First-principles data

We ran LDA on r2SCAN+rVV10 geometries on a free-standing (100) film of 4 cation layers cut from polar orthorhombic (Pca21) Hf0.5Zr0.5O2 (polar axis c, Hf and Zr in alternate planes, with 2 × (O replaced by 2 F) on each face per 26 Å² cell) (remark: not checked against measurements; the bare film is only metastable) and found that its E_sub per substitution of 2 F for one O on the pristine slab, using HF and producing H2O (negative when energetically favoured) is -2.342 eV.
We ran r2SCAN on r2SCAN+rVV10 geometries on an antipolar Pbca HfO2 (100) slab in vacuum (6 cation layers) (top and bottom surfaces each with 3 H2O added per 26 Å², Miller indices of the 10.0 × 5.2 × 5.0 Å cell) (remark: the same calculation in r2SCAN+rVV10 missed its lab check; the bare film is only metastable) and found that its [E(slab + n H2O) − E(bare slab) − n E(H2O)]/n is -1.417 eV.